| compound | symmetry | method | density of states within about 0.2 eV of the Fermi level [states/eV per atom] |
|---|---|---|---|
| rhombohedral PdPt2CoSc4 | R-3m | mBEEF | 0.579 |